intermetallic Ag₃Cu₃Sn₂ (Pmm2), +1% biaxial strain in the (001) plane | DFT (LDA) | V/N: 15.7 Å3/atom
2H-SSeW (P6₃mc), at 1 GPa | vdW-DF-C09 | V/N: 18.4 Å3/atom